compound; symmetry; case; functional; remark; result
rhombohedral IGZO; R3m, rhombohedral; substitutional tantalum on the indium site (TaIn), ordered cell, defect charge +2; HSE06 hybrid DFT; its small supercell probably lowers the symmetry; "distance between Ta and its 3 nearest O neighbours 1.99 angstrom; spring constant along the Ta–O axis for each of the 3 nearest O atoms 7.5 eV/Å²; Ta–O distance (4th to 5th nearest O atoms) 2.03 angstrom; bond-stretching force constant k between Ta and its 4th through 5th closest O atoms 4.9 eV/Å²; Ta–O distance (6th nearest O atom) 2.04 angstrom; Ta–O stretching force constant for the 6th nearest O atom 4.1 eV/Å²"
monoclinic gallia; -; substitutional tantalum on the gallium site (TaGa), octahedrally coordinated Ga site, q = +2; HSE06 hybrid DFT; -; "distance between Ta and its 2 nearest O neighbours 1.92 angstrom; spring constant along the Ta–O axis for each of the 2 nearest O atoms 15.3 eV/Å²; separation between tantalum and its 3rd closest neighbouring oxygen atom 1.96 angstrom; Ta–O stretching force constant for the 3rd nearest O atom 11.1 eV/Å²; Ta–O distance (4th nearest O atom) 2.01 angstrom; Ta–O stretching force constant for the 4th nearest O atom 8.0 eV/Å²"